- (100) tetragonal RuLaGe3 surface (I4mm, tetragonal), 8.8 Å film: r²SCAN+SOC work function 4.06 eV
- tetragonal MgPb4Te2SSe2 (I4mm, tetragonal): PET-OMat-S (machine-learned potential) energy of mixing from Pb4MgS3Se2 and Pb4MgTe3Se2 in the I4mm structure 26.20 meV/atom
- (010) orthorhombic SnPd5Mg6 surface (Immm, orthorhombic), 10.0 Å film: r²SCAN+D3(BJ)-ATM work function 3.33 eV
- triclinic InNiLa3SbS6 (P1, triclinic), far pair: B1WC (remark: doubtful) calculated widest gap near the Fermi level 1.015 eV
- B-type Sc2O3 (C2/m), Ti substituting for Sc (site 2 of 3), 1 in 18: DD-PBE0 calculated widest gap near the Fermi level 2.776 eV, calculated gap between filled and empty levels 2.764 eV, net spin moment of the cell 1 μB, largest spin moment on one atom 0.730 μB; vs measured: undoped Sc2O3 (cubic, Ia-3): band gap 6.0 eV
- monoclinic AlGa5P4Sb2 (Cm, monoclinic): r2SCAN meta-GGA mean distance from Ga to its 4 nearest neighbours 2.459 Å
- (100) orthorhombic TiWO4 surface (P21212, orthorhombic), 11.6 Å film: GGA-PBEsol calculated band gap 0.00 eV
- α-Sn (Fd-3m, cubic), point defect Ca(Sn), 1 in 32: r2SCAN meta-GGA substitution energy 0.96 eV
- (110) tetragonal ZnAuTi4 surface (P4/mmm, tetragonal), 6.4 Å film: HSE06 hybrid DFT (remark: doubtful: it includes the strain energy of another functional's geometry) surface energy 2.19 J/m²
- (100) triclinic Ni2Pd13 surface (P-1, triclinic), 9.3 Å film: r2SCAN meta-GGA magnetic moment 0.46 μB per atom
- Mn4Co8ZnIn3 (Pm-3m): MACE-MPA-0 (machine-learned potential) formation energy 0.05 eV per atom
- trigonal ZnPbS2 (P3m1, trigonal), point defect Cl(S) (site 4 of 4), 1 in 16: r²SCAN+D3(BJ) substitution energy 0.05 eV
- thortveitite-type In2Ge2O7 (C2/m), Zr substituting for In, 1 in 6: PET-OMAD-S (machine-learned potential) substitution energy -4.83 eV
- tetragonal RhMn3N (P-4m2, tetragonal), point defect Co(Rh), 1 in 8: HSE06 hybrid DFT net spin moment of the cell 2.069 μB, largest spin moment on one atom 3.663 μB
- Ru6ZnSi5 (C2/m), neutral Zn-on-Si antisite (site 2 of 3), 24-atom cell, from the pure elements: GGA-PBEsol formation energy 1.38 eV
- (0001) rhombohedral Co9NbTa2 surface (R-3m, rhombohedral), 12.3 Å film: GGA-PBEsol density of states within about 0.2 eV of the Fermi level 1.012 states/eV per atom, spin polarisation near the Fermi level -25.22 %, largest spin moment on one atom 1.074 μB